{"formula": "La4 Sb1 Se3", "sg": "I4/mmm", "xc": "DFT-LDA", "density of states within about 0.4 eV of the Fermi level [states/eV per atom]": 0.601}
{"formula": "ordered Mg2.5Zn0.5Ag", "sg": "Pbam", "xc": "HSE06 hybrid DFT", "density of states within about 0.4 eV of the Fermi level [states/eV per atom]": 0.259}
{"formula": "Al2 As5 B2 In1 (11-20) surface", "sg": "R3m", "case": "7.6 Å thin film", "xc": "BEEF-vdW", "remark": "doubtful: it includes the strain energy of another functional's geometry", "surface energy [J/m²]": 0.4}
{"formula": "S2 Sn1 Sr1", "sg": "Pmn21", "xc": "GGA-PBEsol", "elastic Debye temperature [K]": 279.2}
{"formula": "PtFeO2", "sg": "R-3m", "case": "(11-20) surface, 6.9 Å film", "xc": "r2SCAN meta-GGA", "work function [eV]": 4.4}
{"formula": "ordered Ni3In0.5Ga0.5", "sg": "P4/mmm", "xc": "r2SCAN meta-GGA", "density of states within about 0.4 eV of the Fermi level [states/eV per atom]": 0.700, "spin polarisation near the Fermi level [%]": -50.55, "largest spin moment on one atom [μB]": 0.463}
{"formula": "SrAl2Te4", "sg": "I422", "case": "(100) surface, 4.1 Å film", "xc": "PET-OMAD-S (machine-learned potential)", "surface energy [J/m²]": 0.2}
{"formula": "Cs2RbScF6", "sg": "Fm-3m", "xc": "HSE06 hybrid DFT", "volume [Å³ per atom]": 21}
{"formula": "Ga5PAs3Sb", "sg": "Imm2", "case": "(010) surface, 6.1 Å film", "xc": "HSE03", "ionization potential [eV]": 5.0}
{"formula": "Ca1 Hf1 Ir1 (100) surface", "sg": "P4/nmm", "case": "6.7 Å thin film", "xc": "vdW-DF-C09", "density of states within about 0.2 eV of the Fermi level [states/eV per atom]": 1.030}
{"formula": "Nb2W5", "sg": "R-3m", "case": "(0001) surface, 6.4 Å film", "xc": "r2SCAN meta-GGA", "theoretical band gap [eV]": 0.0}
{"formula": "As1 Cl1 Te1", "sg": "P63mc", "xc": "rVV10", "formation energy [eV per atom]": -0.4}
{"formula": "NiPS", "sg": "P21/c", "xc": "TM", "density of states within about 0.4 eV of the Fermi level [states/eV per atom]": 0.578}
{"formula": "Al5 As2 Ga1 P4", "sg": "P3m1", "xc": "GFN1-xTB (tight binding)", "shear modulus (Hill average) [GPa]": 34.52, "Young's modulus (Hill average) [GPa]": 88.49, "elastic constant C11 [GPa]": 120.3, "elastic constant C12 [GPa]": 43.62, "elastic constant C13 [GPa]": 37.83, "elastic constant C33 [GPa]": 129.2}
{"formula": "Ag1 Au8 Pd2 (110) surface", "sg": "C2/m", "case": "7.8 Å thin film", "xc": "rev-vdW-DF2", "theoretical band gap [eV]": 0.0}
{"formula": "Nb4C5", "sg": "I4/m", "xc": "DFT-LDA", "density of states within about 0.4 eV of the Fermi level [states/eV per atom]": 0.409}
{"formula": "Cd1 Ge1 In2 N4", "sg": "I-42m", "xc": "DFT-LDA", "theoretical widest gap near the Fermi level [eV]": 0.208, "theoretical gap between filled and empty levels [eV]": 0.208}
{"formula": "Ba1 H4 O3", "sg": "Pmc21", "case": "V_{H} (q = 0) (site 3 of 3), 32-atom cell, μ_i = μ_i(pure element)", "xc": "HSE06 hybrid DFT", "formation energy [eV]": 3.2}
{"formula": "Mg1 O3 Zn2 (100) surface", "sg": "Pmn21", "case": "9.7 Å thin film", "xc": "GGA-PBEsol", "electron affinity [eV]": 4.0}
{"formula": "Al2 In4 P5 Sb1", "sg": "P1", "case": "As_{P} (site 5 of 5), 1/10 substitution", "xc": "TPSSh", "theoretical widest gap near the Fermi level [eV]": 1.177, "theoretical gap between filled and empty levels [eV]": 1.177}
{"formula": "BaSb2O4", "sg": "C2/m", "xc": "rev-vdW-DF2", "mean distance from Sb to its 4 nearest neighbours [Å]": 2.118}
{"formula": "VWSn", "sg": "I4/mmm", "case": "(101) surface, 12.5 Å film", "xc": "r²SCAN+SOC", "work function [eV]": 4.0}
{"formula": "Ca2 Mn1 O7 V1", "sg": "Cm", "case": "v_{O} (q = 0) (site 3 of 5), 33-site supercell", "xc": "optB88-vdW", "net spin moment of the cell [μB]": 8, "largest spin moment on one atom [μB]": 2.555}
{"formula": "Co10 In1 Ni2 Rh3", "sg": "Pm", "xc": "HSE12s", "density of states within about 0.4 eV of the Fermi level [states/eV per atom]": 0.235, "spin polarisation near the Fermi level [%]": 0.15, "largest spin moment on one atom [μB]": 2.434}